DFT results

crystal	symmetry	functional	Ca quadrupolar coupling magnitude [MHz]	position of the highest-frequency peak in the calcium NQR spectrum [MHz]	electric field gradient V<sub>zz</sub> at Sn [×10²¹ V/m²]	η<sub>Q</sub>(Sn)
KCaSnCl<sub>5</sub>	C2/c, #15	r2SCAN+rVV10	1.59	0.305	-6.84	0.87